First-principles data

| Formula | Theory | Remark | AF thermal conductivity at 100 K [W m-1 K-1] | AF thermal conductivity at 150 K [W m-1 K-1] | AF thermal conductivity at 200 K [W m-1 K-1] | AF thermal conductivity at 250 K [W m-1 K-1] | AF thermal conductivity at 400 K [W m-1 K-1] | AF thermal conductivity at 500 K [W m-1 K-1] |
|---|---|---|---|---|---|---|---|---|
| (ZrO$_{2}$)$_{0.816}$(La$_{2}$O$_{3}$)$_{0.117}$(TiO$_{2}$)$_{0.067}$ glass | r2SCAN+rVV10 | a learned potential made the glass; this method failed its lab check; its conductivities tend to be low | 0.444 | 0.623 | 0.751 | 0.840 | 0.976 | 1.02 |